Calculated properties

| Crystal | System | Theory | Remark | Isotropic ⁶⁹Ga hyperfine coupling [MHz] | Principal ⁶⁹Ga hyperfine value (smallest in size) [MHz] | Principal ⁶⁹Ga hyperfine value (middle in size) [MHz] | Principal ⁶⁹Ga hyperfine value (largest in size) [MHz] |
|---|---|---|---|---|---|---|---|
| amorphous Ga2O3 | Ga atom (neighbours O at 1.91, 1.94, 1.94, 2.00 and 2.08 Å; nearest metal Ga at 2.84 Å; 5.34 Å from the defect) at interstitial H (charge 0; as a hydroxyl; nearest metals Ga at 2.2 Å, Ga at 2.6 Å, Ga at 2.7 Å, Ga at 2.7 Å and Ga at 2.7 Å) | LAK on r2SCAN geometries | not checked against measurements; a learned potential made the glass; the isotropic part lacks core polarization; this form is never the stable one in HSE06 | 80.6 | 77.8 | 78.2 | 85.8 |